PBEsol predicts that NbWMn₄ in P3̄m1 has a bulk modulus of 295 GPa.

MACE-MPA-0 (machine-learned potential) predicts that Sc₃HfCd₄ in P4/mmm has a bulk modulus of 72 GPa.

MACE-MPA-0 (machine-learned potential) predicts that Zr₂TiNbSi₄ in Pm has a bulk modulus of 160 GPa.

PBEsol gives CaH2F4 in Fddd a bulk modulus of 59 GPa.

PBEsol predicts that MgGeN₂ in Cm has a bulk modulus of 154 GPa.

EAM (force field) predicts that PtNi₇ in P6̄m2 has a bulk modulus of 186 GPa.

PET-OMat-S (machine-learned potential) predicts that LaRe2B2 in I4/mmm has a bulk modulus of 103 GPa.

PET-OMat-S (machine-learned potential) gives In₃S₄ in C2/m a bulk modulus of 42 GPa.

r²SCAN gives AgCu2Bi4 in R-3m a bulk modulus of 66 GPa.

AM05 predicts that K2CdSnI6 in R3 has a bulk modulus of 17 GPa.

PBEsol gives MgSnCl6 in R-3 a bulk modulus of 27 GPa.

PBEsol predicts that NiCu6Al in P4/mmm has a bulk modulus of 168 GPa.